Simulation summary

| Crystal | Symmetry | Method | Remark | net spin moment [Bohr magnetons per atom] |
|---|---|---|---|---|
| Zn14Pt3Ba2 | R-3m | r2SCAN | - | 0.00 |
| Li2MnO6H6 | P31c | r2SCAN+rVV10 | the magnetic order is undecided | 0.20 |
| Cr2FeO7 | C2 | PBE+U | - | 0.00 |
| Ni3CoCaB | P6/mmm | r2SCAN | - | 0.01 |
| LiCs2SbS4 | Fddd | PBE | - | 0.00 |
| Tb2NiN2 | I4/mmm | r2SCAN | 4f moments left out | 0.00 |
| KCuGaF6 | P4mm | r2SCAN | - | 0.00 |
| W2AgTlO8 | P2 | r2SCAN | - | 0.00 |
| Au2PbS2 | P21/c | r2SCAN+rVV10 | - | 0.00 |
| BiLaRa2O6 | C2/m | HSE06 | - | 0.00 |
| RbBrF6 (rubidium hexafluorobromate) | R-3m | r2SCAN | - | 0.00 |
| Ba3CsGeCl3 | Pmmm | HSEsol | - | 0.00 |
| SrNi2Pt3 | P6/mmm | r2SCAN | - | 0.00 |
| diyttrium carbide electride | R-3m | PBE | - | 0.13 |
| AlNa3N2 | Ibam | PBE | - | 0.00 |
| MgSiF6 | P-31c | r2SCAN | - | 0.00 |
| Li2PS3 | P-31m | r2SCAN | - | 0.00 |
| KIF4 (potassium tetrafluoroiodate) | P4/mbm | PBE0 | - | 0.00 |
| RbCuCl3 (rubidium copper trichloride) | C2/c | r2SCAN | - | 0.00 |
| Mn4CaO5 | R-3m | r2SCAN+U | - | 0.00 |
| MnSc3C4 | Immm | r2SCAN | - | 0.00 |
| VO2 (vanadium dioxide) | C2/m | r2SCAN | - | 0.00 |
| MgNa2C4 | P42/nmc | r2SCAN | - | 0.00 |
| SnAg2Na2S4 | Ibam | r2SCAN+rVV10 | - | 0.00 |